1. clean amorphous InGaZnO$_{4}$, C atom (bonded to O and Co, and to O of the surface) of intact adsorbed CoCp(CO)2, adsorbed at an areal density of 0.86/nm²: r2SCAN+rVV10 (remark: one small patch, and a learned potential made the glass; a bond of the surface opens) bond length d(C-O) 1.27 Å, bond length d(C-Co) 1.89 Å, adsorbate–surface C–O bond length 1.32 Å, vertical position with respect to the top non-H surface atom prior to adsorption 0.2 Å